First-principles data

According to r2SCAN, CoGe$_{2}$ (cobalt digermanide) in Cmce (+3% biaxial strain in the (100) plane) has a longest Co–neighbour distance in the first coordination sphere of 2.507 Å and an ε$_{zz}$ (z normal to the (100) plane) of -2.129 %.
According to r2SCAN, CoMn in Pmma (-0.5% biaxial strain in the (001) plane) has a longest Co–neighbour distance in the first coordination sphere of 2.466 Å and an ε$_{zz}$ (z normal to the (001) plane) of 0.307 %.
At the r2SCAN level, CoPdNi4 in Cmmm (+0.75% biaxial strain in the (001) plane) shows a longest Co–neighbour distance in the first coordination sphere of 2.575 Å and an ε$_{zz}$ (z normal to the (001) plane) of -0.013 %.
According to r2SCAN, CoMnNiPt in Pmmm (-0.75% biaxial strain in the (001) plane) has a longest Co–neighbour distance in the first coordination sphere of 2.634 Å and an ε$_{zz}$ (z normal to the (001) plane) of 0.808 %.
According to r2SCAN, B$_{4}$Co$_{2}$LaRu$_{2}$Y in C222 (-0.75% uniaxial strain along [100]) has a longest Co–neighbour distance in the first coordination sphere of 2.050 Å and a mean strain normal to the load axis of 0.161 %.
At the r²SCAN+rVV10 level, CoITe in Pmmn (at 1 GPa) shows a longest Co–neighbour distance in the first coordination sphere of 2.580 Å and a ΔV/V$_{0}$ of -3.728 %.
According to r2SCAN, CoGe (cobalt monogermanide) in Pnma (-1% biaxial strain in the (010) plane) has a longest Co–neighbour distance in the first coordination sphere of 2.435 Å and an ε$_{zz}$ (z normal to the (010) plane) of 1.689 %.
At the r2SCAN level, Y3LuCo4 in Cm (at 7.5 GPa) shows a longest Co–neighbour distance in the first coordination sphere of 2.207 Å and a ΔV/V$_{0}$ of -8.054 %.